Crystal & Space group & System & Method & Remark & Surface energy γ [J/m²] \\
\hline
Ra3Pb6Te2Se7 & P-31m, no. 162 & (2-1-12) face & r2SCAN+rVV10 & - & 0.35 \\
Sr3SnTe4 & R-3m, no. 166 & (01-18) face & DFT-r2SCAN & - & 0.28 \\
MgPdBi & P6_3/mmc, no. 194 & (10-13) face & r2SCAN+rVV10 & perhaps lowered by a distortion & 0.51 \\
Mg15BeSnSi15As24P8 & P1 & (-111) surface & DFT-r2SCAN & may be polar & 0.87 \\
Co4Al5Si & P3m1, no. 156 & (11-20) face & DFT-r2SCAN & - & 1.88 \\
Ta3NbN4 & P-6m2, no. 187 & (40-41) face & DFT-r2SCAN & - & 3.17 \\
half-Heusler ThPtSn & - & (100) face & DFT-r2SCAN & - & 1.27 \\
ErPdGa2 & Cmcm & (021) surface & DFT-r2SCAN & - & 1.47 \\
TaRe & Pm-3m, no. 221 & (100) face & DFT-r2SCAN & - & 3.76 \\
Ca5Ga6V4O24 & I4_122, no. 98 & (001) face & DFT-r2SCAN & may be polar & 1.15 \\
dicobalt boride & I4/mcm, no. 140 & (111) face & DFT-r2SCAN & - & 2.87 \\
AgIn5Hf2(BO3)8 & P-1, no. 2 & (101) face & DFT-r2SCAN & - & 0.90 \\